DFT results

Task: estimate the r2SCAN meta-GGA result for ordered ZrSiTe₀.₅Se₀.₅ (No. 99) (under biaxial strain of +1% in the (110) plane).
Answer: density of states within about 0.2 eV of the Fermi energy 0.145 states/eV per atom, E_strained − E_unstrained 1.853 meV atom⁻¹ and direction-averaged in-plane stress σip (positive for tension) 1.363 GPa

Q: What does r2SCAN-L give for YLiAu₄ (No. 160)?
A: The density of states within about 0.2 eV of the Fermi energy is 0.512 states/eV per atom.

Task: estimate the optB88-vdW result for LaPdAg₂ (No. 160).
Answer: density of states within about 0.2 eV of the Fermi energy 0.476 states/eV per atom and mean Fermi velocity ⟨vF⟩ 5.328 10⁵ m/s

Q: What does r2SCAN meta-GGA give for RhZn₂Al (No. 119)?
A: The density of states within about 0.2 eV of the Fermi energy is 0.313 states/eV per atom, the mean Fermi velocity ⟨vF⟩ is 6.319 10⁵ m/s, the direction-averaged ωp is 5.169 eV, the in-plane Drude plasma frequency is 5.512 eV, the intraband plasma frequency ωp (E ∥ c) is 4.404 eV and the direction-averaged ρλ is 12.90 10⁻¹⁶ Ω m².

Task: estimate the DFT (PBEsol) result for BaCuSi (P-6m2).
Answer: density of states within about 0.2 eV of the Fermi energy 0.769 states/eV per atom, mean Fermi velocity ⟨vF⟩ 3.732 10⁵ m/s, direction-averaged ωp 4.288 eV, in-plane Drude plasma frequency 5.147 eV, intraband plasma frequency ωp (E ∥ c) 1.481 eV and direction-averaged ρλ 15.63 10⁻¹⁶ Ω m²

Q: What does HSE12 give for InGa2Al (Pmmm) (remark: doubtful: the k-mesh, or the interpolation on it, may be too coarse)?
A: The density of states within about 0.2 eV of the Fermi energy is 0.325 states/eV per atom and the mean Fermi velocity ⟨vF⟩ is 10.97 10⁵ m/s.

Q: What does SG4 give for Mo2BSn (P63/mmc)?
A: The density of states within about 0.2 eV of the Fermi energy is 0.664 states/eV per atom.

Task: estimate the BLYP result for Ca₂MgGa₃ (No. 166) (same cell size and shape as Ca₂MgAl₃).
Answer: density of states within about 0.2 eV of the Fermi energy 0.511 states/eV per atom

Task: estimate the DFT (PBEsol) result for Ca₂Cu₂Ge₂C (No. 12).
Answer: density of states within about 0.2 eV of the Fermi energy 0.454 states/eV per atom, Hill shear modulus 41.21 GPa, polycrystalline Young's modulus (Hill) 104.7 GPa, ν_VRH 0.270, vL (polycrystal) 5.079 km/s and transverse sound velocity vt of the polycrystalline aggregate 2.852 km/s

Q: What does r2SCAN meta-GGA give for CaScPt2Ga2 (P-3m1) (on the lattice of SrScPt2Ga2)?
A: The density of states within about 0.2 eV of the Fermi energy is 0.579 states/eV per atom, the direction-averaged ωp is 5.174 eV, the in-plane Drude plasma frequency is 5.870 eV, the intraband plasma frequency ωp (E ∥ c) is 3.376 eV, the direction-averaged ρλ is 12.29 10⁻¹⁶ Ω m² and the in-plane ρλ product is 9.893 10⁻¹⁶ Ω m².

Task: estimate the HISS result for IrNi (No. 123) (same cell size and shape as IrRh).
Answer: density of states within about 0.2 eV of the Fermi energy 0.679 states/eV per atom, DOS spin polarization near EF -61.57 % and maximum atom-resolved spin moment 1.228 μ_B

Q: What does vdW-DF-cx give for Ti2C (Cmcm) (on the lattice of Ti2O)?
A: The density of states within about 0.2 eV of the Fermi energy is 0.606 states/eV per atom.

Task: estimate the DFT (PBEsol) result for W₂N (No. 166) (8 GPa).
Answer: density of states within about 0.2 eV of the Fermi energy 0.536 states/eV per atom and mean Fermi velocity ⟨vF⟩ 4.166 10⁵ m/s

Q: What does SCAN give for BaMgYWO₆ (No. 8)?
A: The density of states within about 0.2 eV of the Fermi energy is 0.494 states/eV per atom.

Q: What does DFT (PBEsol) give for TaNi₂Ga (No. 123)?
A: The density of states within about 0.2 eV of the Fermi energy is 0.677 states/eV per atom, the mean Fermi velocity ⟨vF⟩ is 4.780 10⁵ m/s, the Hill shear modulus is 72.07 GPa, the polycrystalline Young's modulus (Hill) is 193.5 GPa, the elastic stiffness coefficient c11 is 255.5 GPa and the elastic stiffness coefficient c12 is 182.2 GPa.

Q: What does DFT (PBEsol) give for Cr₂Mn (No. 63) (biaxially strained by +1.6% in the (010) plane, cell otherwise fixed)?
A: The density of states within about 0.2 eV of the Fermi energy is 1.259 states/eV per atom, the E_strained − E_unstrained is 11.05 meV atom⁻¹ and the direction-averaged in-plane stress σip (positive for tension) is 9.736 GPa.